Task: estimate the r2SCAN molecular dynamics result for the recoil ejection of SiH from the surface of hydrogen-terminated silicon (100) in the 2×1 reconstruction (one H at each end of every dimer) (kick 25° from the outward normal at a random open azimuth to the group SiH as a whole, which has 3 Si-Si bonds to the surface and whose Si lies 1.39 Å below the highest atom, 1.18 nm² cell at 0 K, one trajectory after a recoil of 9.44 eV).
Answer: net spin moment inside the atomic spheres of the SiH at 124.85 fs 0.24 Bohr magnetons, net spin moment inside the atomic spheres of the SiH at 175.49 fs 0.28 Bohr magnetons and net spin moment inside the atomic spheres of the SiH at 232.69 fs 0.28 Bohr magnetons